Within DFT (r2SCAN), hexagonal RuNb₃S₆ (P6₃22, no. 182) is found to have a number of 4d electrons per ruthenium atom in filled states of 7.0, a normalized first moment of the occupied Ru 4d projected density of states about EF of -2.99 eV, a number of 4d electrons per niobium atom in filled states of 4.2, a number of 3p electrons per sulfur atom in filled states of 4.4 and a normalized first moment of the occupied S 3p projected density of states about EF of -4.60 eV. Within r2SCAN+rVV10, monoclinic C₁₅H₁₅NO (P2₁, no. 4) is found to have a number of 2p electrons per carbon atom in filled states of 2.8, a band center ε_2p − E_VBM of occupied C states of -4.05 eV, a number of 1s electrons per hydrogen atom in filled states of 0.7, a band center ε_1s − E_VBM of occupied H states of -5.40 eV, a number of 2p electrons per oxygen atom in filled states of 4.7 and a band center ε_2p − E_VBM of occupied O states of -3.07 eV. triclinic C₂₁H₂₃NO₅S (P1, no. 1) was studied in r2SCAN+rVV10, where its number of 2p electrons per carbon atom in filled states equals 2.8, its band center ε_2p − E_VBM of occupied C states equals -4.30 eV, its number of 1s electrons per hydrogen atom in filled states equals 0.7, its band center ε_1s − E_VBM of occupied H states equals -5.04 eV, its number of 2p electrons per oxygen atom in filled states equals 4.5 and its band center ε_2p − E_VBM of occupied O states equals -3.50 eV. Within r2SCAN+U, orthorhombic Eu₂CrO₃ (Immm, no. 71) is found to have a number of 2p electrons per oxygen atom in filled states of 4.9 and a normalized first moment of the occupied O 2p projected density of states about EF of -5.09 eV.